## Zn2Sn2As3N (C2), Al_Sn, in equilibrium with the phases into which the crystal would decompose
r²SCAN with HSE06 band edges results
ΔH_f (E_F = E_VBM + E_g/2): 2.27 eV

## patronite VS4 (C2/c), (11-1) surface, ending in 2 S over S
r²SCAN+rVV10 results
azimuthally averaged tensile surface stress: 0.0 N/m

## TiO2-II (Pbcn), C_O
r²SCAN with HSE06 band edges results
remark: further charges may be stable
zero-phonon line energy E_ZPL for capture of a hole by the defect with charge -2: 2.66 eV
lattice relaxation energy for hole capture by the -2 charge state: 0.78 eV
average phonon energy for hole capture in charge state -2: 62 meV
lower-bound estimate of the Huang–Rhys parameter S for hole trapping in charge state -2: 12.6
classical nonradiative hole-trapping barrier (defect charge -2 before capture): 1.13 eV
emission peak energy for radiative hole capture in charge state -2: 1.88 eV

## HfGeO4 (I41/a), interstitial O, in the growth that favours it most
r²SCAN with HSE06 band edges results
ΔH_f (E_F = E_VBM + E_g/2): 3.09 eV

## ErCu4Au (F-43m), (100) surface plane, terminated by a half-occupied layer of Au, with 2 Cu beneath
r2SCAN results
surface energy γ: 1.6 J m⁻²

## ZrCo3B2 (R-3m), (01-12) surface, ending in Zr over CoB2
r2SCAN results
work function Φ: 4.2 eV

## ZnSnF6 (R-3), (10-14) surface, ending in half a plane of F over half a plane of F and ZnSnF2, from the bulk band edges
r2SCAN results
EA: 6.0 eV

## Be2GeSiAs4 (I-4), Al_Be, site 2c at 0 0.5 0.25
r²SCAN with HSE06 band edges results
ε(+/0) − E_v: 1.22 eV
E_c − ε(+/0): 0.03 eV

## MgPd2PtO6 (Cmmm), V_Pd
r²SCAN with HSE06 band edges results
remark: further charges may be stable
ε(-/2-) − E_v: 0.06 eV
E_c − ε(-/2-): 0.43 eV
ε(2-/3-) − E_v: 0.32 eV
E_c − ε(2-/3-): 0.17 eV
ε(3-/4-) − E_v: 0.45 eV
E_c − ε(3-/4-): 0.04 eV

## Ba3SnO (Imma), (011) surface, ending in half a plane of O over Ba
r²SCAN+rVV10 results
outward relaxation of surface O atoms relative to the slab center: -0.58 Å

## Ge5Si11 (P1), Sb_Ge, site 1a at 0.49 0.43 0.69
r²SCAN with HSE06 band edges results
remark: further charges may be stable
ε(+/0) − E_v: 1.05 eV
E_c − ε(+/0): 0.02 eV

## CuBSe2 (Pna2_1), Si_B
HSE06 results
ε(+/-) − E_v: 1.41 eV
E_c − ε(+/-): 1.20 eV

## BaGa2Si2O8 (C2/c)
r²SCAN with HSE06 band edges results
remark: only lower bounds
p-type pinning level above the valence band edge: 2.51 eV
depth of the n-type pinning level below E_C: 0.41 eV

## π-Mg3FeAl9Si5, (10-11) surface plane, Al-terminated, with Al and MgSi beneath
r2SCAN results
work function Φ: 3.9 eV

## AgCd2InS4 (Cm), (010) surface, ending in AgCd2InS4 over AgCd2InS4, from the bulk band edges
HSE06 results
ionization potential (IP): 6.0 eV

## FeNbF6 (P-1), (01-1) surface plane, F-terminated, with 2 F beneath
r²SCAN+U results
surface energy γ: 0.3 J m⁻²

## Sn(SO3)2 (P2_1/c), N_O, site 4e at 0.37 0.65 0.58, in the growth that favours it most
r²SCAN with HSE06 band edges results
ΔH_f (E_F = E_VBM + E_g/2): 2.90 eV

## BaAgSb (P63/mmc), Sn on Sb's site, in the growth that favours it most
r²SCAN+rVV10 with HSE06 band edges results
ΔH_f (E_F = E_VBM + E_g/2): 0.02 eV

## BaSi0.75Ge0.25O3 (P2_12_12_1), random alloy
HSE06 results
theoretical E_g (with SOC): 6.01 eV
theoretical smallest direct gap: 6.21 eV
theoretical bowing parameter b of the energy gap: 0.81 eV

## scheelite CaWO4, F_O
r²SCAN with HSE06 band edges results
zero-phonon line energy E_ZPL for capture of a hole by the defect with charge 0: 4.13 eV
lattice relaxation energy for hole capture by the 0 charge state: 0.96 eV
average phonon energy for hole capture in charge state 0: 79 meV
lower-bound estimate of the Huang–Rhys parameter S for hole trapping in charge state 0: 12.1
classical nonradiative hole-trapping barrier (defect charge 0 before capture): 2.62 eV
emission peak energy for radiative hole capture in charge state 0: 3.17 eV

## langasite-type La3Ga5SnO14, V_O, site 6g at 0.08 0.23 0.76
r²SCAN with HSE06 band edges results
remark: further charges may be stable; By its imaginary polar vibration the perfect crystal would distort at 0 K, and these numbers are for the undistorted form
zero-phonon line energy E_ZPL for capture of a hole by the defect with charge 0: 2.65 eV
lattice relaxation energy for hole capture by the 0 charge state: 1.29 eV
average phonon energy for hole capture in charge state 0: 42 meV
lower-bound estimate of the Huang–Rhys parameter S for hole trapping in charge state 0: 30.5
classical nonradiative hole-trapping barrier (defect charge 0 before capture): 0.35 eV
emission peak energy for radiative hole capture in charge state 0: 1.35 eV

## RuAsSe (P2_1), F_Se, site 2a at 0.35 0.88 0.88, in the growth that favours it most
r²SCAN with HSE06 band edges results
ΔH_f (E_F = E_VBM + E_g/2): 1.65 eV

## Mg2CdSeS2 (Cmc21), S vacancy
r²SCAN+rVV10 with HSE06 band edges results
remark: further charges may be stable
ε(2+/0) − E_v: 1.66 eV
E_c − ε(2+/0): 1.78 eV

## Ho3CuSiS7 (P6_3), (10-10) surface plane, S-terminated, with S and Ho beneath, from the bulk band edges
r2SCAN results
remark: 4f levels left out
ionization potential (IP): 5.9 eV